Calculated properties

At the PBEsol level, rhombohedral BiCsF6KRb (R3, #146) shows a ⟨ε∞⟩ of 2.323, a directionally averaged long-wavelength refractive index of 1.524 and a birefringence Δn (ne − no) of -0.016.
In experiments on unstrained O2Ti (phase not stated), the refractive index is 2.7. In experiments on unstrained O2Ti (rutile, P42/mnm), the electronic permittivity is 7 (single crystal, direction not clearly stated). According to PBEsol+U, O2Ti-II (Pbcn, #60) (under +5.4% shear between [001] and [100]) has a ⟨ε∞⟩ of 6.633 and a directionally averaged long-wavelength refractive index of 2.575.
According to EV93, monoclinic Be4CN8Si3 (C2, #5) (-2.4% uniaxial deformation along [001]) has a ⟨ε∞⟩ of 4.431 and a directionally averaged long-wavelength refractive index of 2.105.
At the PBEsol level, Mg6Te5S (P31m) shows a ⟨ε∞⟩ of 5.449, a direction-averaged lattice contribution to the thermal conductivity at room temperature of 4.852 W m⁻¹ K⁻¹, a phonon thermal conductivity κph in the plane normal to c at room temperature of 4.724 W m⁻¹ K⁻¹, a c-axis κ_lat at room temperature of 5.108 W m⁻¹ K⁻¹, an average κL at room temperature (isotopically pure) of 4.985 W m⁻¹ K⁻¹ and a directionally averaged long-wavelength refractive index of 2.334.
According to PBEsol, rhombohedral Bi2LuNaO6 (R3, #146) (remark: doubtful) has a ⟨ε∞⟩ of 7.122 and a directionally averaged long-wavelength refractive index of 2.669.
At the LDA level, tetragonal MgO2Sr (I4_1/amd, #141) shows a ⟨ε∞⟩ of 3.768, a directionally averaged long-wavelength refractive index of 1.941 and a birefringence Δn (ne − no) of -0.059.
According to r2SCAN, monoclinic K4Pd2Se3Te (Cm, #8) (remark: doubtful) has a ⟨ε∞⟩ of 6.204 and a directionally averaged long-wavelength refractive index of 2.491.
At the PBEsol level, monoclinic AsCaI2Mg3P (Pm, #6) (remark: doubtful) shows a ⟨ε∞⟩ of 7.509 and a directionally averaged long-wavelength refractive index of 2.740.
According to r2SCAN, monoclinic AlCs2ScTe4 (C2, #5) has a ⟨ε∞⟩ of 4.325 and a directionally averaged long-wavelength refractive index of 2.080.
At the PBEsol level, orthorhombic Al2AsSb (Pmn2_1, #31) (remark: doubtful) shows a ⟨ε∞⟩ of 11.19, a direction-averaged lattice contribution to the thermal conductivity at room temperature of 23.32 W m⁻¹ K⁻¹, an average κL at room temperature (isotopically pure) of 23.61 W m⁻¹ K⁻¹ and a directionally averaged long-wavelength refractive index of 3.345.
According to PBEsol, NaLiZnSeS (Cm) has a ⟨ε∞⟩ of 5.317 and a directionally averaged long-wavelength refractive index of 2.306.
At the r²SCAN+D3(BJ) level, monoclinic BaNb2O6 (C2/m, #12) shows a ⟨ε∞⟩ of 3.912 and a directionally averaged long-wavelength refractive index of 1.978.
At the PBEsol level, orthorhombic Br2Cl2K2O2Os (Fmmm, #69) shows a ⟨ε∞⟩ of 3.312 and a directionally averaged long-wavelength refractive index of 1.820.
According to PBEsol, Cu2CdI4 (I-42m) (remark: doubtful) has a ⟨ε∞⟩ of 5.917 and a directionally averaged long-wavelength refractive index of 2.432.
At the PBEsol level, monoclinic MgSe6Zn5 (Cm, #8) shows a ⟨ε∞⟩ of 6.866 and a directionally averaged long-wavelength refractive index of 2.620.
According to LDA, monoclinic BrCsHI (Pm, #6) has a ⟨ε∞⟩ of 2.813 and a directionally averaged long-wavelength refractive index of 1.677.
According to HLE16, rhombohedral B2O6PtSr (R-3, #148) (at p = 2 GPa) has a ⟨ε∞⟩ of 4.398, a directionally averaged long-wavelength refractive index of 2.097 and a birefringence Δn (ne − no) of -0.538.
At the HLE16 level, monoclinic Bi2OSe2 (C2/m, #12) shows a ⟨ε∞⟩ of 8.510 and a directionally averaged long-wavelength refractive index of 2.917.
At the r²SCAN+D3(BJ)-ATM level, rhombohedral BiO3Sr (R3, #146) shows a ⟨ε∞⟩ of 4.522, a directionally averaged long-wavelength refractive index of 2.127 and a birefringence Δn (ne − no) of 0.012.
According to r2SCAN, monoclinic LiO (C2/m, #12) has a ⟨ε∞⟩ of 2.679 and a directionally averaged long-wavelength refractive index of 1.637.
At the r2SCAN level, Ba3Sr3Se2Te4 (C2) shows a ⟨ε∞⟩ of 5.143 and a directionally averaged long-wavelength refractive index of 2.268.
According to PBEsol, rhombohedral Cd3Mg2S5 (R-3m, #166) (+1% isotropic strain within the (10-10) plane) (remark: doubtful) has a ⟨ε∞⟩ of 7.567 and a directionally averaged long-wavelength refractive index of 2.751.
At the r²SCAN+D3(BJ)-ATM level, CsRbLi2Hg2S4 (Cmm2) shows a ⟨ε∞⟩ of 4.061 and a directionally averaged long-wavelength refractive index of 2.015.
When AuInTe2 (chalcopyrite, I-42d) is measured, the refractive index is 3.3 (film, at 650 nm). According to PBEsol, triclinic AuInTe2 (P1, #1) (-0.8% isotropic strain within the (001) plane) (remark: doubtful) has a ⟨ε∞⟩ of 16.46 and a directionally averaged long-wavelength refractive index of 4.058.
Measurements on unstrained BaO3Ti (P4mm) find an electronic permittivity of 5.8 (square of refractive index). Measurements on unstrained BaO3Ti (perovskite, P4mm) find a refractive index of 2.4. According to r2SCAN, tetragonal perovskite BaO3Ti (-2.4% biaxial strain parallel to (110), zero out-of-plane strain) has a ⟨ε∞⟩ of 5.688 and a directionally averaged long-wavelength refractive index of 2.385.
According to PBEsol, RbNaZn2P2 (P-3m1) (remark: doubtful) has a ⟨ε∞⟩ of 8.810, a direction-averaged lattice contribution to the thermal conductivity at room temperature of 3.376 W m⁻¹ K⁻¹, a phonon thermal conductivity κph in the plane normal to c at room temperature of 4.584 W m⁻¹ K⁻¹, a c-axis κ_lat at room temperature of 0.961 W m⁻¹ K⁻¹, an average κL at room temperature (isotopically pure) of 3.474 W m⁻¹ K⁻¹ and a directionally averaged long-wavelength refractive index of 2.968.
At the PBEsol level, rhombohedral BiLuO3 (R3c, #161) shows a ⟨ε∞⟩ of 5.716, a directionally averaged long-wavelength refractive index of 2.391 and a birefringence Δn (ne − no) of -0.047.
At the r2SCAN level, monoclinic OS3Si2 (C2, #5) shows a ⟨ε∞⟩ of 4.099 and a directionally averaged long-wavelength refractive index of 2.025.
At the r2SCAN level, monoclinic As3Mg2SbSr4 (Cm, #8) shows a ⟨ε∞⟩ of 7.716 and a directionally averaged long-wavelength refractive index of 2.778.
As measured, O5Ta2 (phase not stated) has an electronic permittivity of 4.84 (from refractive index squared) and a refractive index of 2.24 (single crystal, at 514.5 nm). According to PBEsol, orthorhombic O5Ta2 (Pmmn, #59) has a ⟨ε∞⟩ of 5.293 and a directionally averaged long-wavelength refractive index of 2.301.
At the PBEsol level, rhombohedral Ca2HgS4Zn (R3m, #160) (remark: doubtful) shows a ⟨ε∞⟩ of 5.661 and a directionally averaged long-wavelength refractive index of 2.379.
At the PBEsol level, Na2HgGeSSe3 (Cm) (remark: doubtful) shows a ⟨ε∞⟩ of 7.036 and a directionally averaged long-wavelength refractive index of 2.652.